MgCp2 adsorbed on amorphous HfO2 with 6.7 F per nm², coverage 0.84 per nm², intact
functional: r2SCAN+rVV10
remark: partly dissociated, with a bond stretched by over 18%; one small patch, and a learned potential made the glass; the surface is metastable, as it has a lower form; a bond of the surface opens
shortest C_ads–Hf_surf bond distance: 2.44 Å
shortest Mg_ads–F_surf bond distance: 2.01 Å
largest change in magnesium-carbon bond length on adsorption: 1.073 Å
largest change in C-C bond length on adsorption: -0.039 Å
largest change in carbon-hydrogen bond length on adsorption: 0.010 Å

organosilicate glass (SiCOH) with one methyl group to each Si (modelled as Si22C22O33H66), reaction Si-O + H2S → Si-SH + H-O of one molecule with one Si-O bond, at one 1.61 Å bond picked as typical, with the attacked Si bonded to 3 O and 1 C, and the leaving O to 2 Si at an angle of 149° to the bond
functional: r2SCAN+rVV10
remark: this method missed its lab check on reaction energies; the glass is a bond-switching model
E(product) − E(empty glass) − E(free molecule): 0.96 eV

bare Co(0001), surface Co atom (bonded to 9 Co, and to O of the adsorbate; 0.1 Å above the adsorbate-free surface's top heavy atom; one of 2 alike) beside intact adsorbed acetone, coverage 1.19 per nm²
functional: r2SCAN ΔSCF on r2SCAN+rVV10 geometries
remark: about the mean of a spin-split line
Co 2p3/2 CLS relative to the substrate component: -0.06 eV
initial-state Co 2p3/2 chemical shift referenced to the substrate signal: -0.11 eV
final-state (screening) contribution to the Co 2p3/2 binding energy shift from the substrate line: 0.05 eV

thermal ALD of Ti5Si3 on Si/Ti-terminated Ti5Si3(0001) from Ti(N(CH3)2)2Cl2, then SiH3CH3, doses: 10 Pa for 2 s then 100 Pa for 10 s, with 5 s purges
functional: a mean-field microkinetic model on rev-vdW-DF2 (worse than guessing on published processes)
remark: this model missed its lab check; growth from the precursor alone may be false; the model has no sink for the precursor's carbon, so any that stays limits growth; saturation is unsure, as dense layers rebuild the surface; no growth of Ti5Si3, with solid SiC favoured; that may be false, as this functional puts deposition too far uphill
net per-cycle Si growth at 300 °C: 0.00 atoms/nm²
net per-cycle Ti growth at 300 °C: 0.00 atoms/nm²

the reaction H2O* → OH* + H* on Al/Cu-terminated η2-CuAl(001) (axes b < c < a)
functional: rev-vdW-DF2
remark: this method missed its lab check
activation barrier relative to the adsorbed reactant: 0.42 eV
ETS relative to the gas-phase reactant: -0.34 eV

gaseous Ir(CH3)2F4
functional: ωB97M-V//ωB97X-D3(BJ)
multiplicity of the electronic ground state: 2

interstitial H in non-crystalline In-Sb oxide of metal ratio In:Sb = 5:1, mean over sites
functional: DD-PBE0
remark: a learned potential made the glass; not checked against measurements; only 4 of 12 sites gave a value; a larger cell would probably lower r2SCAN's barrier at most sites
minimum barrier for a single hop converting M–H to hydroxyl, q = -1: 0.72 eV

amorphous Ga-Zn oxide (Ga:Zn = 1:5), Ga atom (with a share of the trapped electrons; neighbours O at 1.92, 2.01 and 2.02 Å; nearest metal Zn at 2.70 Å; 1.53 Å from the defect) at an O vacancy holding one H (charge -1; as H on metal; the missing O was bonded to 1 Ga and 2 Zn; nearest metals Ga at 1.5 Å, Zn at 1.5 Å, Zn at 1.9 Å, Zn at 3.1 Å and Zn at 3.2 Å)
functional: DFT-r2SCAN
remark: not checked against measurements; a learned potential made the glass; it may ionize in a larger cell; metals trap two of the electrons, and in HSE06 such forms are almost never as stable as charge +1; without the cell's charged background, about 0.2 eV higher per unit of positive charge; with the core hole its sign may differ
initial-state ΔBE(Ga 1s) vs. the Ga mean in the defect-free film: -0.17 eV
defect-induced initial-state shift in the Ga 1s binding energy of the same atom: -0.02 eV

loss of one O atom from adsorbed CH3O to the surface, forming CH3* and O*, on Al-terminated Ni2Al3(10-11)
functional: RPBE//rev-vdW-DF2
remark: not checked against measurements
energy change of the surface reaction, each species adsorbed on its own: -1.45 eV

Hf(HN(CH3)2)(N(CH3)2)2Cp(NH) adsorbed on Hf/N-terminated HfN(100)
functional: rev-vdW-DF2
remark: some starts fell apart, so it may be short-lived
smallest bond length between Hf of the adsorbate and N of the surface: 2.19 Å
shortest Hf_ads–Hf_surf distance: 3.13 Å
smallest bond length between N of the adsorbate and Hf of the surface: 2.10 Å
smallest bond length between C of the adsorbate and Hf of the surface: 2.66 Å
longest Hf–N bond in the adsorbed species: 2.61 Å
longest C–N bond in the adsorbed species: 1.48 Å

gaseous In(NH2)2, name: diamidoindium
functional: binary-encounter-Bethe (BEB) theory on G0W0 levels//ωB97X-D3(BJ)
remark: not checked against measurements
total ionisation cross section σ_ion for 8 eV electrons: 0.0310 Å²
total ionisation cross section σ_ion for 10 eV electrons: 0.416 Å²
total ionisation cross section σ_ion for 12 eV electrons: 1.20 Å²
total ionisation cross section σ_ion for 15 eV electrons: 2.47 Å²
total ionisation cross section σ_ion for 20 eV electrons: 4.60 Å²
total ionisation cross section σ_ion for 30 eV electrons: 7.47 Å²

clean Pt(111), surface Pt atom (bonded to 9 Pt, and to C of the adsorbate; 0.1 Å above the adsorbate-free surface's top heavy atom; one of 2 alike) beside the adsorbed product of the step Ni(CO)4 → Ni(CO)3* + CO*, coverage 0.94 per nm²
functional: PBEsol ΔSCF on r2SCAN+rVV10 geometries
remark: its lab check passed, but had no case like this; the program warned about the relaxation's electronic state; the product may have lower forms
Pt 4f7/2 BE (vs. EF, one-point calibration to experiment): 71.17 eV
Pt 4f7/2 CLS relative to the substrate component: 0.10 eV

a-In–Ga–Zn–O with cation ratio In:Ga:Zn = 5:1:6, O atom (bonded to 3 In and 1 Zn; 2.91 Å from the defect) at an O vacancy with one H 3.3 Å away (charge -1; as H on metal; the missing O was bonded to 2 In and 2 Zn; the metals nearest to the vacant site are In at 1.6 Å, Zn at 1.8 Å, Zn at 2.0 Å, Zn at 2.3 Å and Zn at 3.6 Å)
functional: DFT-r2SCAN
remark: such values missed their lab check; a learned potential made the glass; it may ionize in a larger cell; metals trap two of the electrons, and in HSE06 such forms are almost never as stable as charge +1
¹⁷O C_Q: -1.33 MHz
η (EFG): 0.58

a-In–Ga–Zn–O with cation ratio In:Ga:Zn = 2:3:1, O atom (neighbours Zn at 1.91 Å (which has 4 O), In at 2.09 Å (5 O), In at 2.11 Å (5 O); 2.46 Å from the defect) at an O vacancy (charge 0; the missing O was bonded to 2 In and 1 Ga; nearest metals Ga at 1.5 Å, In at 1.7 Å, In at 2.5 Å, Ga at 2.8 Å and Zn at 3.1 Å)
functional: HSE06 on r2SCAN geometries
remark: such values missed their lab check; a learned potential made the glass
¹⁷O C_Q: 5.23 MHz
η (EFG): 0.47

4H-carborundum, Be atom occupying a Si lattice site, 4H polytype, charge -1, spin 1/2, on the hexagonal site of Si, about Cs symmetry, nucleus: C with 1 Be at 1.83 Å and 3 Si at 1.84 to 1.85 Å, 3.23 Å from the atom with the most spin
functional: DFT-HSE06
¹³C hyperfine tensor eigenvalue with the smallest absolute value: 3.83 MHz
¹³C hyperfine tensor eigenvalue with the second-largest absolute value: 4.28 MHz
largest-magnitude principal value of the ¹³C hyperfine tensor: 14.4 MHz
core-polarization contribution to the ¹³C isotropic hyperfine coupling constant: -3.44 MHz

step in which adsorbed CH2CHCO and adsorbed O react to give adsorbed CHCHCO and adsorbed OH on Ni(111)
functional: rev-vdW-DF2
remark: this method missed its lab check
reaction barrier referenced to the separately adsorbed reactants: 1.20 eV

2H-aluminium nitride, Ga atom occupying an Al lattice site adjacent to a vacancy on the Al sublattice, charge -1, spin 1, about C1 symmetry, nucleus: N with 3 Al at 1.87 to 1.89 Å, with the most spin
functional: DFT-HSE06
smallest-magnitude principal value of the ¹⁴N hyperfine tensor: -3.37 MHz
¹⁴N principal hyperfine coupling constant (middle by magnitude): -3.52 MHz
largest-magnitude principal component of the nitrogen-14 hyperfine interaction: 51.7 MHz
core-polarization correction to the ¹⁴N Fermi-contact hyperfine coupling: -18.2 MHz

Al(C2H5)3 adsorbed on (110)-oriented CoAl with Al/Co termination after predeposition of 17.6 Co atoms/nm², 0.91 nm² cell
functional: r2SCAN+rVV10//rev-vdW-DF2
remark: the same calculation in rev-vdW-DF2 missed its lab check on clean surfaces; the energy of spin polarization is rev-vdW-DF2's; an adsorbed state may be short-lived; it may split as it lands; the slab's lower magnetic state isn't used
Ead (negative = bound): -2.64 eV

amorphous In-Ga-O with In:Ga = 1:1, O atom (bonded to 2 In and 1 Ga; 3.81 Å from the defect) at interstitial H (charge -1; as H on metal; nearest metals Ga at 1.5 Å, Ga at 2.6 Å, Ga at 2.9 Å, In at 2.9 Å and Ga at 3.0 Å)
functional: HSE06 on r2SCAN geometries
remark: such values missed their lab check; a learned potential made the glass; usually not the lowest form at this charge; includes a lasting rearrangement of the glass
¹⁷O C_Q: -4.69 MHz

surface step cod* → cyclo[CCH2CH2CHCHCH2CH2CH]* + H* on Rh(100), cod: 1,5-cyclooctadiene
functional: rev-vdW-DF2
TS C···H distance (bond cleavage): 1.48 Å
abs(ν_imag) at the TS, rigid slab: 794 cm-1
total net Bader charge of the adsorbed species in the TS geometry: -0.33 e
zero-point energy correction to the forward activation energy: -0.18 eV

reaction N2H4* → 2 NH2* on Mo(110) precovered with 2.3 (EtCp) per nm², 1.75 nm² cell
functional: rev-vdW-DF2
remark: not checked against measurements
energy change of the surface reaction, each species adsorbed on its own: -2.80 eV

scission of surface-bound Ru(PF3)5 into surface-bound Ru(PF3)4 and PF3 on Ru(0001) predosed with H to 7.5 atoms/nm², 1.59 nm² cell
functional: rev-vdW-DF2
remark: this method missed its lab check on clean surfaces' barriers; the barrier may be too high, as the path starts above the reactants' lowest state; no saddle was found on the path; the clean surface's value is doubtful
change in peak energy of the proposed reaction pathway from the clean surface, both referenced to the gas phase: 0.64 eV

rhombohedral lanthanum aluminium oxide, Hf atom occupying an Al lattice site adjacent to a Mg atom occupying an Al lattice site, charge 0, atom: O with 1 Mg at 1.95 Å, 1 Hf at 1.98 Å and 4 La at 2.40 to 3.11 Å, 1.9 Å from the defect
functional: HSE06 ΔSCF on r2SCAN geometries
remark: such values missed their lab check
O 1s core-electron binding energy shift (ΔCEBE) relative to the pristine lattice: -0.07 eV

decomposition of adsorbed Ti(CH3)Cl2 to adsorbed TiCl2 and adsorbed CH3 on N/Ti-terminated TiN(100)
functional: optB88-vdW//rev-vdW-DF2
remark: the same calculation in rev-vdW-DF2 missed its lab check
activation barrier relative to the adsorbed reactant: 1.18 eV

diamond (carbon), substitutional Ge atom adjacent to a substitutional N atom, charge 0, spin 1/2, about Cs symmetry, nucleus: Ge with 1 N at 1.73 Å and 3 C at 1.77 to 1.79 Å, part of the defect, 2.69 Å from the atom with the most spin
functional: DFT-HSE06
remark: the isotropic part lacks core polarization
⁷³Ge Fermi contact hyperfine interaction: 0.94 MHz
b(⁷³Ge) (hyperfine tensor with A∥ = a + 2b): 0.25 MHz

one Ca atom on free-standing monolayer 1H-WS2 with two neighbouring S vacancies in the upper face, where it lands from above, in a periodic sheet of 79 atoms
functional: HSE06+rVV10 on r2SCAN+rVV10 geometries
HOMO energy relative to the vacuum level on the atom's side: -4.76 eV
LUMO energy relative to the vacuum level on the atom's side: -3.76 eV

gaseous SnHF, name: fluorohydridotin
functional: binary-encounter-Bethe (BEB) theory on G0W0 levels//ωB97X-D3(BJ)
remark: not checked against measurements
total ionisation cross section σ_ion for 10 eV electrons: 0.0846 Å²
total ionisation cross section σ_ion for 12 eV electrons: 0.493 Å²
total ionisation cross section σ_ion for 15 eV electrons: 1.20 Å²
total ionisation cross section σ_ion for 20 eV electrons: 2.52 Å²
total ionisation cross section σ_ion for 30 eV electrons: 4.19 Å²
total ionisation cross section σ_ion for 50 eV electrons: 5.40 Å²

elementary reaction SiHCl3* → SiCl3* + H* on the Si-terminated (111) surface of C54-phase TiSi2 at a preadsorbed Cl coverage of 10.3 nm⁻², 1.36 nm² cell
functional: RPBE//rev-vdW-DF2
remark: the surface itself rearranges; the layer rearranges into a lower form than its reference; the layer has a lower arrangement that the search missed; the barrier may be too high, as the path starts above the reactants' lowest state; counts from the reactant's rearranged layer; the top may be too high, as its layer is in a higher form than the reactant's; may include a further rebuilding of the surface; a lower path, on which other bonds change too, may exist; the reactant is unbound in this method, so this means little
activation barrier relative to the adsorbed reactant: 1.77 eV

shorted MIM capacitor with a wurtzite Al0.86B0.14N(0001) dielectric and Rh(111) electrodes, 8 cation planes thick, ordered alloy with zigzag chains of the rarer cation, fcc Rh strained to fit the film, abrupt single-domain model, at the interface that the polarization points toward
functional: r2SCAN+rVV10
remark: not checked against measurements
areal density of N(film)–Rh(electrode) contacts: 1.8 per nm²
shortest N(film)–Rh(electrode) distance: 2.26 Å
mean contact distance between the film's nitrogen and the electrode's rhodium atoms: 2.26 Å
areal density of Al(film)–Rh(electrode) contacts: 26.9 per nm²
shortest Al(film)–Rh(electrode) distance: 2.45 Å
mean contact distance between the film's aluminum and the electrode's rhodium atoms: 2.75 Å

amorphous-phase Ga2O3, Ga atom (bonded to 5 O at 1.85 to 2.10 Å) (the lower in coupling of 2 such), defect-free, quenched sample 7
functional: r2SCAN with semicore states
remark: such values missed their lab check; a learned potential made the glass
quadrupole interaction constant C_Q of the ⁷¹Ga nucleus: -17.3 MHz

T-phase (P42/nmc) ZrO2 (101) film with 6 layers of metal ions and vacuum on both sides, indexed on a 3.6 × 3.6 × 5.2 Å cell, bare, doped with 1 Y for Zr and 1 interstitial H per 45 Å² cell, dopants in the outermost cation layer
functional: r2SCAN+rVV10
remark: not checked against measurements; the k-mesh can miss a band edge
IE (dopant-side face): 5.87 eV
ionization energy (IE) on the side opposite the dopants: 7.14 eV
depth of the conduction band minimum below the vacuum level of the face near the dopants: 1.65 eV
electron affinity χ on the far side of the film: 2.91 eV
calculated bandgap (counting any surface states): 4.23 eV

the reaction ScCp2* → Sc(Cp)* + (Cp)* on Sc/Si-terminated ScSi(010) (axes c < a < b)
functional: harmonic transition-state theory on optB88-vdW//rev-vdW-DF2
remark: the same calculation in rev-vdW-DF2 missed its lab check on barriers; DFT didn't follow the whole path
log10 k_fwd (s⁻¹) at 200 °C: 1.5
log10 k_fwd (s⁻¹) at 300 °C: 3.7
log10 k_fwd (s⁻¹) at 400 °C: 5.3
log10 of the site-normalized backward rate constant in s⁻¹ at unit coverages, 300 °C: 10.0